DFT results

Formula	Case	Method	Remark	Result
gaseous AlMe(Me-amd)⁻	anion of: (N,N'-dimethylacetamidinato)(methyl)aluminium	ωB97M-V//ωB97X-D3(BJ)	-	ground-state spin multiplicity (2S + 1) 1
gaseous RhCp(PMe3)⁺	cation of: (cyclopentadienyl)(trimethylphosphine)rhodium	ωB97M-V//ωB97X-D3(BJ)	-	ground-state spin multiplicity (2S + 1) 2
gaseous ZrMe3⁺	cation of: trimethylzirconium	ωB97M-V//ωB97X-D3(BJ)	-	ground-state spin multiplicity (2S + 1) 1
gaseous CrO(OH)⁺	cation of: hydroxooxochromium	ωB97M-V//ωB97X-D3(BJ)	-	ground-state spin multiplicity (2S + 1) 3
gaseous NbBr2	name: niobium dibromide	ωB97M-V//ωB97X-D3(BJ)	-	ground-state spin multiplicity (2S + 1) 4
gaseous W(C6H6)(CO)3⁻	anion of: (benzene)tricarbonyltungsten	ωB97M-V//ωB97X-D3(BJ)	-	ground-state spin multiplicity (2S + 1) 2
gaseous [V(OiPr)4]2	-	ωB97M-V//PBE0-D3(BJ)	a ground state's spin is unsure	ground-state multiplicity 3
gaseous NbO2⁻	anion of: niobium dioxide	ωB97M-V//ωB97X-D3(BJ)	spin-contaminated	ground-state spin multiplicity (2S + 1) 1